{"formula": "orthorhombic Sr2Nb2O7", "sg": "Cmc21", "case": "Sr diffusion via vacancies, ion charge: 2, path: the easiest that leads in all three directions", "xc": "r²SCAN on a learned potential's paths", "migration barrier in all three directions [eV]": 3.16}
{"formula": "tetragonal NdCo2B2", "sg": "I4/mmm", "case": "B diffusion via vacancies, path: the easiest that leads in all three directions", "xc": "r²SCAN on a learned potential's paths", "migration barrier in all three directions [eV]": 4.53}